First-principles data

Formula; Theory; Result
B2 VTc(110) deposited on orthorhombic calcium orthostannate (010); r2SCAN+rVV10; "shortest distance across 1.88 Å; interface dipole 0.92 eV"
trigonal Ti6O(10-11) deposited on orthorhombic thallium fluoride (100); r2SCAN+rVV10; "shortest distance across 1.84 Å; interface dipole -0.03 eV"
P21/m ZrTe3(001) on P63/mmc CaIn2P2(10-10); r2SCAN+rVV10; "shortest distance across 2.93 Å; interface dipole 1.22 eV"
hexagonal beryllium(0001) deposited on cubic RbHgF3(110); r2SCAN+rVV10; "shortest distance across 1.50 Å; interface dipole 0.26 eV"
hexagonal zinc oxide (0001)A deposited on benitoite-type BaTiSi3O9(0001); r2SCAN+rVV10; "shortest distance across 1.55 Å; interface dipole 0.17 eV"
Pm-3m LuPd(111) on P63/mmc K3As(0001); r2SCAN+rVV10; "shortest distance across 2.86 Å; interface dipole 1.88 eV"
hexagonal YGa2(11-20) deposited on orthorhombic SrCaSi(001); r2SCAN+rVV10; "shortest distance across 2.48 Å; interface dipole 1.86 eV"
cubic NiMnSb(110) deposited on monoclinic ScAl3N4(010) [wurtzite (11-20)]; r2SCAN+rVV10; "shortest distance across 1.92 Å; interface dipole 1.03 eV"
cubic sodium chloride (100) deposited on cubic copper tantalum sulfide (100); r2SCAN+rVV10; shortest distance across 2.40 Å
Pnma Cr3C2(100) on Fddd Sc2Te3(001); r2SCAN+rVV10; "shortest distance across 2.27 Å; interface dipole -0.47 eV"
tetragonal titanium trialuminide (101) deposited on rhombohedral bismuth selenide (0001); r2SCAN+rVV10; "shortest distance across 2.34 Å; interface dipole -0.75 eV"
hexagonal LiPd(10-11) deposited on triclinic In4Sn3O12(001); r2SCAN+rVV10; "shortest distance across 1.82 Å; interface dipole -1.59 eV"
marcasite-type copper diselenide (101) deposited on cubic potassium chloride (100); r2SCAN+rVV10; "shortest distance across 3.32 Å; interface dipole 0.49 eV"
fluorite-type nickel disilicide (110) deposited on monoclinic Bi2In4S9(100); r2SCAN+rVV10; "shortest distance across 2.17 Å; interface dipole -0.26 eV"
η′-Cu6Sn5(100) deposited on spinel zinc thioaluminate (110); r2SCAN+rVV10; "shortest distance across 2.27 Å; interface dipole -0.74 eV"
R32 Ni3Se2(10-11) on I-42d MgSiAs2(001); r2SCAN+rVV10; "shortest distance across 2.25 Å; interface dipole -0.69 eV"
tetragonal tungsten disilicide (001) deposited on orthorhombic calcium sulfate (010); r2SCAN+rVV10; "shortest distance across 1.97 Å; interface dipole 1.22 eV"
P63/mmc Ta2GaC(0001) on P42/mmc PtS(101); r2SCAN+rVV10; "shortest distance across 2.35 Å; interface dipole -0.29 eV"
tetragonal rubidium azide (001) deposited on cubic indium arsenide (100); r2SCAN+rVV10; "shortest distance across 2.31 Å; interface dipole -0.62 eV"
tetragonal tungsten disilicide (001) deposited on tetragonal InGaAs2(100) [zincblende (110)]; r2SCAN+rVV10; "shortest distance across 2.36 Å; interface dipole 0.03 eV"
P-3m1 TiTe2(0001) on R-3m KLaS2(0001); r2SCAN+rVV10; "shortest distance across 3.33 Å; interface dipole 2.16 eV"
tetragonal Ga2AsP(001) [zincblende (100)] deposited on tetragonal zinc tin phosphide (100), coincidence cell 4; r2SCAN+rVV10; shortest distance across 2.36 Å
tetragonal titanium trialuminide (112) deposited on tetragonal Ba4As2O(001); r2SCAN+rVV10; "shortest distance across 2.77 Å; interface dipole 2.02 eV"
trigonal platinum diselenide (0001) deposited on zircon-type NbBO4(100); r2SCAN+rVV10; "shortest distance across 3.08 Å; interface dipole -0.10 eV"
fluorite-type nickel disilicide (110) deposited on tetragonal tungsten trioxide (001); r2SCAN+rVV10; "shortest distance across 1.62 Å; interface dipole -1.21 eV"
hexagonal tantalum diboride (10-12) deposited on tetragonal cadmium tin phosphide (101); r2SCAN+rVV10; "shortest distance across 1.97 Å; interface dipole -0.19 eV"
bcc vanadium(111) deposited on orthorhombic germanium monosulfide (100); r2SCAN+rVV10; "shortest distance across 2.40 Å; interface dipole -0.33 eV"
rock-salt thorium monophosphide (100) deposited on rhombohedral germanium telluride (11-20); r2SCAN+rVV10; "shortest distance across 2.44 Å; interface dipole -1.46 eV"
tetragonal Ta3B2(100) deposited on rhombohedral barium hexafluoronickelate(IV) (11-20); r2SCAN+rVV10; "shortest distance across 1.93 Å; interface dipole -2.95 eV"
cubic TmAu(111) deposited on trigonal BaMg2As2(0001); r2SCAN+rVV10; "shortest distance across 2.65 Å; interface dipole -0.10 eV"
cubic lanthanum dihydride (110) deposited on tetragonal zinc silicon arsenide (110); r2SCAN+rVV10; "shortest distance across 1.79 Å; interface dipole -2.51 eV"
cubic iridium(111) deposited on cubic cadmium sulfide (111)A; r2SCAN+rVV10; "shortest distance across 2.24 Å; interface dipole -0.04 eV"